Task: estimate the PBE result for a neutral missing cadmium atom (v_Cd) (site 4 of 4) in Cd2ZnSe2Te (No. 8) (relative to the pure elements, supercell of 36 atoms) (remark: doubtful: it includes the strain energy of another functional's geometry).
Answer: defect formation enthalpy ΔHf 2.2 eV

Q: What does PBEsol give for a neutral missing hafnium atom (v_Hf) (site 1 of 3) in HfZrN2 (No. 6) (relative to the pure elements, supercell of 24 atoms)?
A: The defect formation enthalpy ΔHf is 3.1 eV.

Q: What does PBE+D3(BJ) give for a neutral O vacancy (site 1 of 2) in SrSO3 (P21/m) (30-atom cell, from the pure elements) (remark: doubtful: it includes the strain energy of another functional's geometry)?
A: The defect formation enthalpy ΔHf is 3.6 eV.

Q: What does PET-OMat-S+D3(BJ) (machine-learned potential) give for a neutral missing selenium atom (v_Se) in Zr2S3Se (No. 164) (relative to the pure elements, supercell of 36 atoms)?
A: The defect formation enthalpy ΔHf is 2.7 eV.

Task: estimate the PET-OMat-S (machine-learned potential) result for a neutral La vacancy in LaTh3Zn2 (Fmm2) (24-atom cell, from the pure elements).
Answer: defect formation enthalpy ΔHf 2.2 eV

Task: estimate the SevenNet-0 (machine-learned potential) result for a neutral Si vacancy (next to 3 Ge and 1 Si) in GeSi3 (R3m) (28-atom cell, Ge-rich).
Answer: defect formation enthalpy ΔHf 1.5 eV

Q: What does MACE-MPA-0 (machine-learned potential) give for a neutral aluminum interstitial (Al_i) in In3GaAl2P6 (No. 115) (relative to the pure elements, supercell of 24 atoms)?
A: The defect formation enthalpy ΔHf is 2.4 eV.

Task: estimate the AM05 result for a neutral silicon interstitial (Si_i) in Sn2GeSi5 (No. 8) (relative to the pure elements, supercell of 32 atoms) (remark: doubtful: it includes the strain energy of another functional's geometry).
Answer: defect formation enthalpy ΔHf 2.3 eV

Task: estimate the revTPSS result for a neutral Sn vacancy in Mg2SnSiN4 (I-4) (32-atom cell, from the pure elements) (remark: doubtful: it includes the strain energy of another functional's geometry).
Answer: defect formation enthalpy ΔHf 7.0 eV

Task: estimate the AM05 result for a neutral missing molybdenum atom (v_Mo) in TiTaMo2Si8 (No. 21) (relative to the pure elements, supercell of 24 atoms) (remark: doubtful: it includes the strain energy of another functional's geometry).
Answer: defect formation enthalpy ΔHf 3.2 eV

Task: estimate the MACE-MPA-0 (machine-learned potential) result for a neutral molybdenum antisite on the hafnium site (Mo_Hf) (site 1 of 2) in Hf3MoC4 (No. 166) (relative to the pure elements, supercell of 32 atoms).
Answer: defect formation enthalpy ΔHf 2.3 eV

Q: What does PBE give for a neutral missing phosphorus atom (v_P) in Al2AsP (No. 115) (relative to the pure elements, supercell of 64 atoms) (remark: doubtful: it includes the strain energy of another functional's geometry)?
A: The defect formation enthalpy ΔHf is 4.0 eV.

Q: What does PBEsol give for a neutral missing lithium atom (v_Li) in ferroelectric lithium niobate (No. 161) (relative to the pure elements, supercell of 40 atoms)?
A: The defect formation enthalpy ΔHf is 5.2 eV.

Task: estimate the PBE+D3(BJ) result for a neutral missing selenium atom (v_Se) (site 1 of 2) in Hf2SSe2Te (No. 156) (relative to the pure elements, supercell of 24 atoms).
Answer: defect formation enthalpy ΔHf 4.0 eV

Q: What does SevenNet-0 (machine-learned potential) give for a neutral missing silicon atom (v_Si) in C54 titanium disilicide (supercell of 36 atoms, under silicon-rich conditions)?
A: The defect formation enthalpy ΔHf is 1.1 eV.

Q: What does r²SCAN give for a neutral aluminum antisite on the copper site (Al_Cu) in chalcopyrite copper aluminum diselenide (relative to the pure elements, supercell of 32 atoms) (remark: doubtful: it includes the strain energy of another functional's geometry)?
A: The defect formation enthalpy ΔHf is 2.6 eV.

Task: estimate the PBEsol result for a neutral N-on-C antisite in TiVCN (P4/mmm) (32-atom cell, from the pure elements).
Answer: defect formation enthalpy ΔHf -1.6 eV

Task: estimate the PBEsol result for a neutral missing vanadium atom (Va_V) (4-fold site) in VCoNiSi3 (No. 160) (relative to the pure elements, supercell of 36 atoms).
Answer: defect formation enthalpy ΔHf 1.8 eV

Q: What does LDA give for a neutral zirconium antisite on the strontium site (Zr_Sr) in SrZrAs2 (No. 166) (relative to the pure elements, supercell of 28 atoms) (remark: doubtful: it includes the strain energy of another functional's geometry)?
A: The defect formation enthalpy ΔHf is 1.2 eV.

Q: What does revTPSS give for a neutral Sn-on-Si antisite (next to 2 Si and 2 Sn) in Si2GeSn (Pmm2) (under +2% of biaxial strain in the (001) plane ({001} on the underlying tetragonal axes), 32-atom cell, from the pure elements) (remark: doubtful: it includes the strain energy of another functional's geometry)?
A: The defect formation enthalpy ΔHf is 0.2 eV.

Task: estimate the PBE result for a neutral N vacancy in Zr3N4 (I-43d) (28-atom cell, N-rich) (remark: doubtful: it includes the strain energy of another functional's geometry).
Answer: defect formation enthalpy ΔHf 3.6 eV

Task: estimate the r²SCAN result for a neutral missing tin atom (v_Sn) (site 2 of 2) in Sn3SiO8 (No. 12) (relative to the pure elements, supercell of 36 atoms) (remark: doubtful: it includes the strain energy of another functional's geometry).
Answer: defect formation enthalpy ΔHf 11.8 eV

Q: What does PBE give for a neutral Zr-on-Ni antisite in Zr2Ni (I4/mcm) (24-atom cell, Ni-rich) (remark: doubtful: it includes the strain energy of another functional's geometry)?
A: The defect formation enthalpy ΔHf is 3.5 eV.

Task: estimate the LDA result for a neutral interstitial carbon atom (C_i) in hcp titanium (relative to the pure elements, supercell of 36 atoms) (remark: doubtful: it includes the strain energy of another functional's geometry).
Answer: defect formation enthalpy ΔHf -2.0 eV